Calculations on BaLiNbTe4 (#82) with r2SCAN+rVV10 yield a magnetic moment of 0.00 μB/atom. Calculations on AlInMn8Mo2Nb2Sn2 (#123) with r2SCAN+rVV10 yield a magnetic moment of 1.37 μB/atom. Calculations on Dy2Eu3Si3 (#42) with r2SCAN (remark: 4f moments left out) yield a magnetic moment of 2.86 μB/atom. Calculations on GdNbSiN4 (Fddd) with r2SCAN (remark: the magnetic order is undecided) yield a magnetic moment of 0.00 μB/atom. With r2SCAN, we obtain for B3Nb2Rh2 (#8) a magnetic moment of 0.00 μB/atom. Calculations on Cs2S3Ti (#63) with rev-vdW-DF2 yield a magnetic moment of 0.00 μB/atom. With r2SCAN, we obtain for Al10CrFe (#149) a magnetic moment of 0.00 μB/atom. With r2SCAN, we obtain for B4ErMnRu2 (#187) (remark: 4f moments left out) a magnetic moment of 0.00 μB/atom. With r2SCANh, we obtain for O6TeZn3 (#146) a magnetic moment of 0.00 μB/atom. With r2SCAN, we obtain for O4Zn2Zr (#58) a magnetic moment of 0.00 μB/atom. Calculations on Ni2MoS5 (Pmn21) with r2SCAN+rVV10 (remark: the magnetic order is undecided) yield a magnetic moment of 0.00 μB/atom. With r2SCAN, we obtain for Ni11Ir (P4/mmm) (remark: the magnetic order is undecided) a magnetic moment of 0.73 μB/atom. Calculations on Al3Au2 (#166) with r2SCAN yield a magnetic moment of 0.00 μB/atom. With r2SCAN+rVV10, we obtain for Ag2O6SbTa (#14) a magnetic moment of 0.00 μB/atom. Calculations on FeLi3N2 (#51) with r2SCAN yield a magnetic moment of 0.00 μB/atom. Calculations on HgO3Zn2 (#31) with r2SCAN+rVV10 yield a magnetic moment of 0.00 μB/atom. Calculations on BaAlO2(O2) (P-3m1) with r2SCAN (remark: the magnetic order is undecided) yield a magnetic moment of 0.17 μB/atom. With r2SCAN+rVV10, we obtain for Al2Te3 (P21/c) a magnetic moment of 0.00 μB/atom. With r2SCAN, we obtain for Fe8Pd9Pt9 (#83) a magnetic moment of 1.24 μB/atom. With r2SCAN, we obtain for Ni2O6Te (#149) a magnetic moment of 0.00 μB/atom. With r2SCAN+rVV10, we obtain for Na4WSe4S (P21/c) a magnetic moment of 0.00 μB/atom. Calculations on ZnFeO2 (Amm2) with r2SCAN+U yield a magnetic moment of 0.00 μB/atom. With r2SCAN, we obtain for CuFeHgS3 (#5) a magnetic moment of 0.00 μB/atom. With HSE06, we obtain for Na3LaOs2Si2O12 (Pn-3) a magnetic moment of 0.00 μB/atom. Calculations on Y2Mg2O5 (P-1) with r2SCAN yield a magnetic moment of 0.00 μB/atom. Calculations on CuSc2Te2F4 (I4mm) with r2SCAN+rVV10 yield a magnetic moment of 0.00 μB/atom. Calculations on Co2La2Ru (#12) with r2SCAN yield a magnetic moment of 0.00 μB/atom. With r2SCAN+rVV10, we obtain for AlLa2Se5 (#8) a magnetic moment of 0.00 μB/atom. With HSE06, we obtain for Ca2Cu3Mn3Tc8O24 (Pm-3) (remark: the magnetic order is undecided) a magnetic moment of 0.15 μB/atom. Calculations on Gd3Ni2Pb (#62) with r2SCAN yield a magnetic moment of 3.79 μB/atom. With r2SCAN, we obtain for AgAl2Fe (#59) a magnetic moment of 0.00 μB/atom. With r2SCAN+rVV10, we obtain for I2OPb2 (#12) a magnetic moment of 0.00 μB/atom.